Calculated properties

Compound  System  Functional  Remark  Result
tetragonal CuGaS2(103)/tetragonal CuAlS2(103), coincidence cell 4  -  HSE  not checked against measurements  barrier height for holes going from the film to the substrate 0.23 eV; barrier height for electrons going from the substrate to the film -0.71 eV
GaN–a-Ti0.8Sc0.2O1.9 interface  -  r2SCAN with hybrid band edges  a learned potential made the glass; this method failed a lab check: barrier for electrons  barrier height for electrons going from the semiconductor to the insulator 0.678 eV
tetragonal Hf2Si(211)/bcc W(110) interface  -  r2SCAN+rVV10  -  W_sep 5.11 J m⁻²; shortest interatomic distance across the interface 2.47 Å; contact potential difference (CPD) -0.74 eV
ZrIr2/diamond(001) interface  -  r²SCAN  -  energy per unit interface area 3.86 J m⁻²
crystalline AlRu/a-ZrO2 stack, with 2 interfacial O atoms per nm²  -  r2SCAN with HSE06 band edges  a learned potential made the glass; doubtful  Schottky barrier height for holes 3.807 eV
nitrogen replacing silicon at the interface between CoSi2(110) and Si(110)  1.59×10¹⁴ per cm²  r²SCAN  another sort of site lies lower; the contact is strongly strained; a lone dopant may differ; an idealized interface; this method failed its lab check  solute segregation energy ΔE_seg referenced to a bulk-like site in Si -0.91 eV; E_seg (relative to bulk CoSi2) -2.82 eV; impurity energy in bulk CoSi2 relative to bulk silicon 1.90 eV
cubic LaZn(111)/orthorhombic AlGaN2(010) [wurtzite (10-10)] interface  -  r2SCAN+rVV10 with HSE06 band edges  this method failed a lab check: a barrier's change between two metals on one substrate  Schottky barrier height for electrons 2.02 eV; Schottky barrier height for holes 2.37 eV
largely disordered LuTi/a-HfO2 stack, with 2 interfacial O atoms per nm²  -  r²SCAN  a learned potential made the glass; this method failed its lab check  effective metal work function 3.346 eV
La3In/CdS(10-10) interface  -  r2SCAN with HSE06 band edges  this method failed its lab check  Schottky barrier height for electrons -0.15 eV; Schottky barrier height for holes 2.31 eV
Fddd TiSi2(001) on I41/amd BaCu2O2(001)  -  r2SCAN+rVV10 with HSE06 band edges  this method failed a lab check: a barrier's change between two metals on one substrate  Schottky barrier height for electrons 0.13 eV; Schottky barrier height for holes 2.45 eV
cubic MgAl2O4(110)/orthorhombic NdRhO3(001) interface  -  r2SCAN+rVV10  -  W_sep 3.05 J m⁻²; shortest interatomic distance across the interface 1.77 Å; dipole-induced potential shift at the interface 0.68 eV
ZrAl3 on O-terminated diamond(001)  -  r²SCAN  -  energy per unit interface area -3.19 J m⁻²
Pmn21 TaIrTe4(001) on P-6m2 MoC(10-11)  -  r2SCAN+rVV10  -  W_sep 1.19 J m⁻²; shortest interatomic distance across the interface 2.72 Å; contact potential difference (CPD) 0.61 eV
monoclinic MgWO4(010)/cubic GaN(110) interface  -  r2SCAN+rVV10  -  W_sep 0.79 J m⁻²; shortest interatomic distance across the interface 2.05 Å; dipole-induced potential shift at the interface -0.72 eV
Pmn21 Ag3PS4(010) on P21/m PbTi3O7(001)  -  r2SCAN+rVV10 with HSE06 band edges  -  barrier height for holes going from the film to the substrate 0.78 eV; barrier height for electrons going from the substrate to the film -0.21 eV
ML PtSe2/PdTe2 interface  -  r2SCAN+rVV10 with HSE06 band edges  this method failed a lab check: a barrier's change between two contacts, against spectra  Schottky barrier height for electrons 0.751 eV; Schottky barrier height for holes 0.991 eV
VGe2/AlN(10-10) interface  -  r²SCAN  -  energy per unit interface area 2.02 J m⁻²
monolayer Bi2Se3 on Tl(10-10)  -  r2SCAN+rVV10 with HSE06 band edges  this method failed a lab check: a barrier's change between two contacts, against spectra  Schottky barrier height for holes 1.807 eV
In0.3125Al0.6875As0.875P0.125/Zn0.1875Mg0.8125Se on MgS0.5Se0.5(110)  -  HSE06 + SOC  this method failed a lab check: barrier for electrons  barrier height for electrons going from the first layer to the second layer -0.097 eV
delafossite PtCoO2(0001)/cubic HfN(100) interface  -  r2SCAN+rVV10  -  W_sep 5.23 J m⁻²; shortest interatomic distance across the interface 2.47 Å; contact potential difference (CPD) 3.09 eV
cubic TiC(100)/hexagonal CuI(10-10) interface  -  r2SCAN+rVV10 with HSE06 band edges  this method failed a lab check: a barrier's change between two metals on one substrate  Schottky barrier height for electrons 2.05 eV; Schottky barrier height for holes 0.55 eV
fcc Al(111)/hexagonal MoS2(0001) interface  -  r2SCAN+rVV10  this method failed a lab check: work of separation  W_sep 0.48 J m⁻²
B2 YAg(100)/rhombohedral ScBO3(10-14) interface  -  r2SCAN+rVV10 with HSE06 band edges  this method failed a lab check: a barrier's change between two metals on one substrate  Schottky barrier height for electrons 0.82 eV; Schottky barrier height for holes 5.50 eV
hexagonal YCuO2(10-10)/orthorhombic Au2O3(100) interface  -  r2SCAN+rVV10  -  W_sep 1.50 J m⁻²; shortest interatomic distance across the interface 1.83 Å; dipole-induced potential shift at the interface -0.83 eV